Computed values

Q: What does rSCAN give for NbAg (Pm3̄m, no. 221) (remark: doubtful: it includes the strain energy of another functional's geometry)?
A: The ΔEf is 0.56 eV/atom.